Simulation summary

Within DFT (r2SCAN), LaRhSe in P3m1 is found to have a σ<sub>abs</sub>/V for a small spherical nanoparticle in water at λ = 400–700 nm of 14 μm²/μm³ and a σ<sub>abs</sub>/V for a small spherical nanoparticle in water at λ = 700–1350 nm of 2.6 μm²/μm³.
Within DFT (r2SCAN), ZrTa in #129 is found to have a shear modulus of elasticity of 49.5 GPa, a Young modulus of 131 GPa, a transverse contraction ratio of 0.32, a calculated density of 11 g/cc, an inverse volume compressibility of 123 GPa and a universal anisotropy factor A<sub>U</sub> of 0.15.
RaEu2PdO5 in P4/mbm was studied in DFT (r2SCAN), where its m<sub>h</sub>* (ab plane) equals 8.7 mₑ and its m<sub>h</sub>* along c equals 4.7 mₑ.
KGa<sub>2</sub>Cl<sub>7</sub> in #33 was studied in r²SCAN+rVV10 shifted to the HSE06 gap, where its lowest photon energy with direct absorption coefficient α<sub>dir</sub> ≥ 1 μm⁻¹ equals 5.84 eV, its calculated onset energy in excess of the band gap E<sub>g</sub> equals 0.03 eV, its lowest photon energy with direct absorption coefficient α<sub>dir</sub> ≥ 10 μm⁻¹ equals 6.35 eV, its direct absorption coefficient at 589 nm equals 0.00 per μm and its ideal PCE at 0.5 μm absorber thickness (direct transitions only) equals 0.0 %.
Within DFT (r2SCAN), ScHf2Zr4Ti in P4/mmm is found to have an unscreened Drude plasma energy of 4.27 eV, a smallest principal Drude plasma energy ħω_p of 4.16 eV, an energy of the lowest plasmon mode of 8.04 eV, a localized surface plasmon resonance quality factor −ε<sub>1</sub>/ε<sub>2</sub> at 633 nm of 0.36, a solar absorptance at zero transmittance of 37 % and a visible light transmittance of a 10 nm film of 28 %.
Within hybrid DFT (HSE06), NaMnMoF<sub>6</sub> in #163 is found to have a calculated E<sub>g</sub>^dir of 4.37 eV.
C8H13NO6 in P21 was studied in r²SCAN+rVV10, where its incompressibility equals 16 GPa.
Within DFT (r2SCAN), HfNb2Sb in Cmcm is found to have an average Bader charge of Hf of 1.21 e, an average Bader charge of Nb of 0.20 e and an average Bader charge of Sb of -1.61 e.